Calculated properties

near-interfacial Al atom occupying one Si site in a stack of SiO2 on the polar planes of 4H-SiC, 0.6 Å into the 4H-SiC from interface 1, the Si face, (0001), of 4H-SiC against SiO2, at a site bonded to 3 C + 1 O, Fermi level at the VBM of 4H-SiC, against fcc Al and Si
functional: HISS
remark: one site in one model; a hybrid's energy for a metal is a doubtful reference; not checked against measurements
defect formation energy in charge state 0: 1.90 eV
defect formation energy in charge state -1: 2.33 eV

hydroxylated m-HfO2(001) with 7.6 bridging OH per nm², reaction O-H* + O-Sn(NMe2)3* → (O)2Sn(NMe2)2* + HNMe2 (later ligand exchange; following O-H* + Sn(NMe2)4 → O-Sn(NMe2)3* + HNMe2; the grafted Sn is bonded to two O and one OH of the surface), A_cell = 1.06 nm²
functional: r2SCAN+rVV10
remark: this method missed its lab check on barriers
energy barrier: 0.41 eV
ΔE‡_rev (adsorbed products → TS): 1.12 eV
overall barrier Eb (biggest climb from any state to a downstream state, up to and including desorption): 1.23 eV

β-Si3N4(0001) with 6.0 NH2 and 6.0 NH per nm², band of the rock of NH2 bonded to Hf and Si (mixed with the Si-N stretch of NH2 bonded to Hf and Si; one mode per cell) at the reacting site before the step N-HfCl(NH2)2* + NH3 → N-Hf(NH2)3* + HCl (earlier: HfCl4 binds at N-H and loses Cl as HCl, then NH3 replaces the grafted group's Cl with NH2, releasing HCl (twice)), 1.5 nm² cell
functional: r2SCAN+rVV10
remark: not checked against measurements; less sure, as it couples to atoms that were held
out-of-plane IR intensity per cell: 9.2 km/mol

gaseous TaO(OH)(OtBu)2, name: bis(tert-butoxo)(hydroxo)oxotantalum
functional: binary-encounter-Bethe (BEB) theory on Hartree-Fock orbitals with an ωB97M-V threshold
remark: not checked against measurements
σ_max (total electron-impact ionization): 29.5 Å²
electron energy at which the ionization cross section peaks: 84 eV